DFT results

monoclinic YMn3Ga9 (space group C2/m), under uniaxial strain of +1.5% in the [001] direction | DFT (r2SCAN) (remark: doubtful) | E(ε) − E(0): 1.112 meV/atom | σ (uniaxial, tension positive): 1.428 GPa
trigonal Ba3SrNb2O9 (space group P-3m1), under uniaxial strain of +2.4% in the [11-20] direction | DFT-PBEsol | E(ε) − E(0): 3.860 meV/atom | σ (uniaxial, tension positive): 3.425 GPa
hexagonal Ga2Se3 (space group P61), (10-10) plane strained biaxially by +0.5% | PET-OMat-S (machine-learned potential) | E(ε) − E(0): 0.272 meV/atom | mean biaxial stress (tension positive): 0.325 GPa
CSi7 (space group P-4m2), +3% uniaxial strain along [110], other dimensions held | MEAM (force field) | E(ε) − E(0): 8.594 meV/atom | σ (uniaxial, tension positive): 5.152 GPa
tetragonal BaZn2Bi2 (space group I4/mmm), uniaxial [110] strain of +1.5%, laterally clamped | BEEF-vdW (remark: doubtful) | E(ε) − E(0): 0.907 meV/atom
tetragonal ordered MgSn0.5Si0.5N2 (space group I-4), under uniaxial strain of +1% in the [001] direction | DFT-PBEsol | E(ε) − E(0): 0.303 meV/atom | σ (uniaxial, tension positive): 0.853 GPa
tetragonal HfFeAl5 (space group P4/mmm), (110) in-plane biaxial strain of -3.6%, no out-of-plane cell relaxation | DFT-PBEsol | E(ε) − E(0): 41.52 meV/atom | mean biaxial stress (tension positive): -12.56 GPa
monoclinic Pb3STeSe (space group C2/m), (100) plane strained biaxially by +1.2% | MACE-MPA-0 (machine-learned potential) | E(ε) − E(0): 1.397 meV/atom | mean biaxial stress (tension positive): 0.589 GPa
monoclinic BaAl4O7 (space group C2/c), uniaxial [001] strain of +3.6%, laterally clamped | DFT (r2SCAN) (remark: doubtful: two programs disagree under PBEsol) | E(ε) − E(0): 10.52 meV/atom
orthorhombic Ag7Al (space group Fmmm), [010]–[100] shear strain: +1.5% | SevenNet-0 (machine-learned potential) | E(ε) − E(0): 0.247 meV/atom | shear stress component: 0.299 GPa
tetragonal CoPt5Zn4 (space group P4/mmm), (001) in-plane biaxial strain of +1%, no out-of-plane cell relaxation | SevenNet-0 (machine-learned potential) | E(ε) − E(0): 3.481 meV/atom | mean biaxial stress (tension positive): 3.723 GPa
cubic La3Cu3Bi4 (space group I-43d), under uniaxial strain of -1% in the [110] direction | DFT (r2SCAN) | E(ε) − E(0): 0.958 meV/atom | σ (uniaxial, tension positive): -1.123 GPa
cubic CuCr5Se8 (space group F-43m), (001) plane strained biaxially by +2.4% | MACE-MPA-0 (machine-learned potential) | E(ε) − E(0): 5.488 meV/atom | mean biaxial stress (tension positive): 1.714 GPa
K2NiF4-type Ca2GeO4, under uniaxial strain of +1% in the [110] direction | PET-OMAD-S+D3(BJ) (machine-learned potential) | E(ε) − E(0): 0.763 meV/atom | σ (uniaxial, tension positive): 2.147 GPa
Ti3Sn (space group Cmcm), +2.25% shear strain between [100] and [010] | PET-MAD-S 1.6 (machine-learned potential) (remark: doubtful: this method may have relaxed the cell to another structure than the given one) | E(ε) − E(0): 0.147 meV/atom | shear stress component: -0.011 GPa
orthorhombic WSi2 (space group Pnma), (001) plane strained biaxially by +1.6% | PET-OMat-S (machine-learned potential) | E(ε) − E(0): 8.817 meV/atom | mean biaxial stress (tension positive): 5.946 GPa